First-principles data

When the reaction C8H10N* + H2 → PhNMe2 + H* at a full inhibitor layer of N,N-dimethylaniline (bound by PhNMe2 → C8H10N* + ½ H2; 1.9 per nm²) on bare Ru(0001) slab (1.57 nm² cell, gas at 10 Pa) is calculated with transition-state theory on rev-vdW-DF2//r2SCAN+rVV10 (remark: r2SCAN+rVV10 missed its lab check on layers' densities and losses), the Arrhenius activation energy of desorption of the gaseous product (250 °C) is 2.07 eV and the log10 of the rate constant of desorption of the gaseous product in s⁻¹ (250 °C) is 0.3.

We ran transition-state theory on optB88-vdW//r2SCAN+rVV10 on tetrakis(dimethylamido)hafnium adsorbed on a full inhibitor layer of pinacolborane (bound by HBpin → BC6H12O2* + ½ H2; 2.7 per nm²) on bare W(110) (1.48 nm² cell, gas at 10 Pa) (remark: not checked against measurements; with estimated vibrations) and found that its log10 of the equilibrium fractional coverage by the intact molecule, ignoring reactions (250 °C) is -6.7.

We ran transition-state theory on r2SCAN+rVV10 on the reaction Si2Cl6 → Si(SiCl3)Cl2* + Cl* at a full inhibitor layer of aniline (bound by aniline → C6H6N* + ½ H2; 4.5 per nm²), less one molecule per cell, on bare TiN(100) (1.78 nm² cell, gas at 10 Pa) (remark: not checked against measurements; from a constrained structure, not a true saddle; the top may be a constrained point on the way into the layer; with estimated vibrations) and found that its Arrhenius activation energy of the reaction from the adsorbed state (400 °C) is 0.80 eV, its log10 of the prefactor of the reaction from the adsorbed state in s⁻¹ (400 °C) is 12.2, its log10 of the rate constant of the reaction from the adsorbed state in s⁻¹ (400 °C) is 6.2, its log10 of the reverse rate constant in s⁻¹ (400 °C) is 0.6 and its log10 of the forward rate per site in s⁻¹, ignoring the reverse reaction (400 °C) is -3.6.

When the reaction O-H* + HfCl4 → O-HfCl3* + HCl at a full inhibitor layer of 1,2-ethanedithiol (bound by ethanedithiol + OH* → C2H5S2* + H2O; 3.3 per nm²) on amorphous HfO2 film surface with an areal OH density of 6.7/nm² (1.19 nm² cell, gas at 10 Pa) is calculated with transition-state theory on optB88-vdW//r2SCAN+rVV10 (remark: not checked against measurements; an unconfirmed saddle; one patch of a glass that a learned potential made; the separated products may be too high; with estimated vibrations), the log10 of the net rate per site in s⁻¹, ignoring competing reactions (150 °C) is -1.4, the log10 of the net rate per site in s⁻¹, ignoring competing reactions (250 °C) is -1.1 and the log10 of the net rate per site in s⁻¹, ignoring competing reactions (350 °C) is -1.1.

When the reaction O-H* + Co(iPr-amd)2 → O-Co(iPr-amd)* + HiPr-amd (Co(iPr-amd)2 = bis(N,N'-diisopropylacetamidinato)cobalt) at a full inhibitor layer of (dimethylamino)trimethylsilane (bound by SiMe3(NMe2) + H* → SiC3H9* + C2H7N; 0.7 per nm²) on methylated amorphous SiO2 (a model of SiOCH), with 2.8 Si-CH3 and 1.4 OH per nm² (1.45 nm² cell) is calculated with HSE06-D3(BJ)//r2SCAN+rVV10 (remark: not checked against measurements; its electronic state is in doubt; one patch of a glass that a learned potential made; the slab may have a lower form), the reaction energy (from the separated reactants to the adsorbed products) is -0.44 eV.

When the reaction [C6H6N]* + MoO2Cl2 → Cl* + [C6H6N]MoO2Cl at a full inhibitor layer of aniline (bound by aniline → C6H6N* + ½ H2; 3.7 per nm²) on bare Cu(110) slab (1.08 nm² cell) is calculated with rev-vdW-DF2//r2SCAN+rVV10 (remark: not checked against measurements), the reaction energy (from the separated reactants to the separated products) is -0.27 eV.